First-principles data

With vdW-DF2, we obtain for the (0 1 0) face of Al1 Ga1 S3 [Pnma] (film 5.3 angstroms in thickness) an electron affinity of 4.61 eV.
Calculations on a neutral Al vacancy (VAl) in Al1 C4 Zr6 [P2$_1$/m] (44-atom host supercell, chemical potentials taken from the elemental phases) with mBEEF (remark: doubtful: it includes the strain energy of another functional's geometry) yield a formation energy of 2.21 eV.
Calculations on the (11$\bar{2}$0) face of As3 Ga1 In3 P1 [P3m1] (film 6.3 angstroms in thickness) with DFT-PBEsol yield a surface energy of 0.55 J/m².
With r²SCAN+SOC, we obtain for a neutral Au vacancy (next to 1 Au and 2 Ga) in Sr2Au3Ga [Pmm2] (24-atom cell) a density of states within about 0.4 eV of the Fermi level of 0.491 states/eV per atom.
With DFT (r2SCAN), we obtain for a Ge atom occupying a Ga lattice site (GeGa) in Al1 Ga1 Sc1 [P$\bar{6}$m2] (sublattice concentration 1/12) (remark: doubtful) a substitution energy of 0.30 eV.
With PET-OMAD-S (machine-learned potential), we obtain for Ca1 H1 P1 Zn1 [R$\bar{3}$m] a formation energy of -0.74 eV per atom.
With hybrid DFT (HSE06), we obtain for a neutral Rh vacancy (VRh) (site 3 of 3) in Rh4 Sn5 [Fmmm] (36-site supercell) a density of states within about 0.4 eV of the Fermi level of 0.307 states/eV per atom.
With DFT (r2SCAN), we obtain for a neutral Ba vacancy (VBa) (5-fold site) in Ba2 S1 [P4/nmm] (24-site supercell) a density of states within about 0.4 eV of the Fermi level of 0.647 states/eV per atom.
Calculations on a Hg atom occupying a Ga lattice site (HgGa) in Al4 Au1 Ga2 La1 [P4/mmm] (sublattice concentration 1/8) with MS0 (remark: doubtful: it includes the strain energy of another functional's geometry) yield a substitution energy of -0.24 eV.
Calculations on the (001) surface of Pd8Al [I4/mmm] (5.8 Å film) with vdW-DF yield a density of states within about 0.2 eV of the Fermi level of 1.222 states/eV per atom.
With HISS, we obtain for the (1 1 0) face of C1 F1 La1 N2 [P2$_1$/m] (film 9.4 angstroms in thickness) a calculated smallest direct gap of 5.040 eV.
With PET-MAD-S 1.6 (machine-learned potential), we obtain for a neutral Ta vacancy in a sheet of TaNbAgS4 (28-atom cell, from the pure elements) a formation energy of 4.64 eV.
With DFT (r2SCAN), we obtain for Ba3 Pb4 Zn2 [C2/m] a density of states within about 0.4 eV of the Fermi level of 0.286 states/eV per atom.
Calculations on the (0 1 0) face of Ge2 S1 Te1 [P2$_1$/m] (film 4.0 angstroms in thickness) with DFT-PBEsol yield a calculated smallest direct gap of 0.458 eV.
With r²SCAN+rVV10, we obtain for a Se atom occupying a Cl lattice site (SeCl) in Cl2 Cr1 F1 [Immm] (sublattice concentration 1/16) a lattice constant a of 3.370 Å, a lattice constant b of 3.810 Å, a lattice constant c of 11.78 Å, a mean distance from the doped site to its 2 nearest neighbours of 2.457 Å and a change in volume per atom of 1.073 %.
With hybrid DFT (HSE06), we obtain for a Zn atom occupying a Ga lattice site (ZnGa) in Ga1 Rh1 Y1 [Pnma] (sublattice concentration 1/8) a substitution energy of 0.68 eV.